Computed values

Compound & Space group & System & Theory & Density of states N(E) averaged over approximately E$_{F}$ ± 0.2 eV [states/eV per atom] \\
\hline
Sn$_{2}$Nb$_{2}$ZrHf & I4mm, No. 107 & (100) facet, 6.0 Å film & DFT-HSE06 & 0.936 \\
InRuZr & - & (010) surface slab, about 12 Å thick ({001} on the underlying tetragonal axes) & TASK & 0.734 \\
Al$_{5}$Ni$_{4}$Nb & P4/mmm, No. 123 & - & DFT-r2SCAN & 0.378 \\
Pd$_{8}$Ta & I4/mmm, No. 139 & (100) facet, 8.2 Å film & DFT-PBEsol & 1.056 \\
Pt$_{8}$Ir & I4/mmm, No. 139 & - & v2-sregTM & 1.781 \\
Pt$_{3}$Rh$_{5}$ & P4/mmm, No. 123 & (110) facet, 3.8 Å film & DFT-HSE06 & 0.995 \\
Al$_{4}$Pd$_{5}$Mg & P4/mmm, No. 123 & (110) facet, 6.4 Å film & r2SCAN+D3(BJ) & 0.354 \\
InSb$_{2}$Se & R3m, No. 160 & free-standing 2D crystal, 3 layers & HSEsol & 0.332 \\
La4SnSe3 & I4/mmm & (100) surface, 12.3 Å film & HISS & 0.279 \\
NbZr$_{2}$CN$_{2}$ & P$\bar{3}$m1, No. 164 & (11$\bar{2}$0) facet, 9.6 Å film & DFT-r2SCAN & 0.320 \\
SnNi$_{2}$Sb & Pmmn, No. 59 & - & DFT-HSE06 & 0.394 \\
GaIrYLa & Amm2, No. 38 & (010) facet, 6.2 Å film & DFT-HSE06 & 0.701 \\